First-principles data

[r2SCAN] wurtzite GaN (P63mc), B on Ga's site next to interstitial Be, charge +2, Cs symmetry, local vibrational mode: the highest of 13, mainly a stretch of N-B: ¹¹B→¹⁰B isotope shift of the harmonic frequency for the defect's B atom = 37.0 1/cm, harmonic ¹⁴N → ¹⁵N isotope shift for an N atom 1.46 Å from the defect B atom = -8.3 1/cm
[LAK on r2SCAN geometries] amorphous In-Ga-Zn-O (In:Ga:Zn = 1:4:1), Ga atom (bonded to 4 O; 3.44 Å from the defect) at an O vacancy with one H 2.0 Å away (charge -1; as H on metal; the missing O was bonded to 1 In and 2 Ga; the metals nearest to the vacant site are Ga at 1.5 Å, In at 1.6 Å, Ga at 2.3 Å, Ga at 3.3 Å and Zn at 3.6 Å) (remark: such values missed their lab check; a learned potential made the glass; metals trap two of the electrons, and in HSE06 such forms are almost never as stable as charge +1; the sign means little, as η is near 1): ⁷¹Ga C_Q = 4.3 MHz
[HSE06-D3(BJ)//r2SCAN+rVV10 with a CCSD(T) cluster correction] (0001) face of beta-Si3N4 carrying 6.0 NH2 and 6.0 NH groups per square nanometer, etch step (*N)2(*NH)SiF + HF(g) → (*N)2SiF2···*NH2 (HF adding across the Si-N back bond (to *NH); biaxially strained by -4%), in-plane cell area of 1.38 nm² (remark: not checked against measurements): E_ads of the reactant (negative if bound) = -0.83 eV
[r2SCAN + T-matrix and Boltzmann transport] zinc-blende aluminum phosphide (F-43m), nickel in an interstitial position, defect conc. 1E20/cm³, charge 0 (remark: this method missed its lab check; rough, as an atom is too loosely held to be harmonic): κ_lat at 300 K with boundary scattering (L = 20 nm) = 12.4 W/m·K, κ_lat at 300 K with boundary scattering (L = 100 nm) = 27.2 W/m·K, κ_lat at 300 K with boundary scattering (L = 1000 nm) = 47.3 W/m·K
[rev-vdW-DF2] the reaction ZrCp2Cl2* + Al(CH3)3* → ZrCp2Cl* + Al(CH3)3Cl* on Al-terminated D023-ZrAl3(110) (remark: this method puts whole depositions too far uphill): reaction energy relative to isolated adsorbed species, without coadsorbate interactions = 0.16 eV
[LAK on r2SCAN geometries] amorphous In-Ga-Zn-O (In:Ga:Zn = 1:3:2), O atom (bonded to 1 In and 2 Ga; 3.26 Å from the defect) at an O vacancy holding one H (charge +1; as H on metal; the missing O was bonded to 3 Ga; nearest metals Ga at 1.8 Å, Ga at 1.8 Å, Ga at 3.3 Å, Ga at 3.4 Å and Ga at 3.4 Å) (remark: such values missed their lab check; a learned potential made the glass): ¹⁷O quadrupole coupling constant (C_Q) = 5.11 MHz
[r2SCAN] β-gallium oxide (C2/m), complex formed by a vacant gallium site and substitutional sulfur on the oxygen site, with the Ga site 4-coordinated by O (⟨d⟩ = 1.84 Å) and the O site 3-coordinated by Ga (⟨d⟩ = 1.87 Å), net spin moment 1 μ_B at q = +2, 0 μ_B at q = +1, q = +1 metastable (remark: it has rearranged away from the named sites; one charge is never the lowest (negative U); the same atoms are lower as another defect; from an extrapolated curve; such values missed their lab check): E_rel (q = +1, from the q = +2 geometry) = 1.29 eV, Huang–Rhys factor on the q = +1 potential energy surface, starting from the q = +2 structure = 40
[LAK on r2SCAN+rVV10 geometries] 2H-MoTe2:Re (P63/mmc, 12.5% Mo-site substitution, [Re] = 1.6×10²¹ cm⁻³), bulk layered host, neutral dopants in periodic supercell geometry, lattice held at undoped r2SCAN+rVV10 values, site sym. mm2, w/o SOC (remark: not checked against measurements; another form is close in energy, and other methods may prefer it): K conduction valley energy referenced to the CBM in the undoped host = 0.171 eV, Ev − Ev,K (undoped host) = 0.025 eV, variation with doping of the valence-band valley depth at K below the VB maximum = -0.068 eV